Computed values

Compound	System	Theory	Remark	Average chemisorption or physisorption energy per adsorbate at 8.4 per nm², negative if bound [eV]
adsorbed NH3 on the (100) surface of iridium	simulation cell of 1.19 nm² in the surface plane	rev-vdW-DF2	at best metastable in rev-vdW-DF2; a forced packing, past saturation	-0.53